Ca₃Cu₂O₅ (Immm) by WC (remark: doubtful: it includes the strain energy of another functional's geometry) -> heat of formation -2.19 eV atom⁻¹
SbSeCl (P21/m), sheet, 3 layers by HSE12s -> calculated bandgap 1.50 eV
Ca3Ag4Al7 (P-1) by HSE06 -> D(E) averaged from about 0.4 eV below to about 0.4 eV above E_F 0.312 states/eV per atom
ordered AgInS₁.₅Te₀.₅ (C2), As_S center (site 2 of 2), 1 in every 12 substituted by r2SCAN -> total spin moment m_s of the cell 1 μ_B, largest local magnetic moment (spin contribution) 0.303 μ_B
Ti₆N (P3̄1m), Tiᵢ (q = 0) center, supercell of 28 atoms, under nitrogen-rich conditions by PBEsol -> formation energy 3.33 eV
CuCoNiS₄ (Imma), Cu_Ni (q = 0) center, 28 atoms per supercell by LDA -> D(E) averaged from about 0.4 eV below to about 0.4 eV above E_F 0.551 states/eV per atom
Ca₂AgCu₃P₄ (P4̄m2) by PBEsol -> reflectivity at 589 nm 41.80 %, index of refraction at 589 nm 3.442, index of refraction at 193 nm 1.514, extinction coefficient k at 193 nm 1.948
CsAuNH₃ (C2/c) by HSE06 -> calculated widest band gap in the vicinity of the Fermi level 1.109 eV, calculated HOMO-LUMO gap 1.109 eV
ordered In₀.₆₂₅Ga₀.₃₇₅Te₀.₂₅Se₀.₅S₀.₂₅ (Pm) by PET-MAD-S 1.6+D3(BJ) (machine-learned potential) -> average volume per atom 28.2 Å3/atom
orthorhombic magnesium tin nitride by PBEsol -> hole effective mass (harmonic mean over directions) 0.385 m_e
TaMo₅ (P3̄m1) by PBEsol -> D(E) averaged from about 0.2 eV below to about 0.2 eV above E_F 0.532 states/eV per atom
Ti₈Ta (I4/mmm) by r2SCAN -> average volume per atom 17.4 Å3/atom
ScTeI (Pmmn), sheet, 2 layers by rVV10 -> cleavage energy E_cl 0.33 J/m²
Sc2AsPO6 (R3m) by SevenNet-0 (machine-learned potential) -> G_VRH 24.04 GPa, aggregate Young's modulus Y (VRH) 64.43 GPa, elastic stiffness constant C11 135.2 GPa, elastic stiffness constant C12 75.83 GPa, elastic stiffness constant C13 39.43 GPa, elastic stiffness constant C33 72.80 GPa
SrCa₂Cu₂ (Cc) by HSE06 -> D(E) averaged from about 0.4 eV below to about 0.4 eV above E_F 0.540 states/eV per atom
CsRb3RhO4 (Cm) by r2SCAN -> magnetic moment 0.33 μB/atom